Calculated properties

We ran r2SCAN+rVV10 with HSE06 band edges on P2/c Lu2WO6(001) on Ia-3 Gd2O3(110) (remark: 4f levels left out) and found that its valence offset (film less substrate) is 0.23 eV and its conduction offset (film less substrate) is -0.42 eV. Experimentally, the interface of GaAs with In0.5Al0.5P has a valence band offset of 0.62 eV (GaAs's edge is the higher) and a conduction band offset of 0.31 eV (In0.5Al0.5P's edge is the higher). We ran r2SCAN+rVV10 on F-43m GaAs(110) on P-4m2 AlInP2(100) [zincblende (110)] (remark: not checked against measurements) and found that its valence offset (film less substrate) is 0.61 eV and its conduction offset (film less substrate) is -0.27 eV.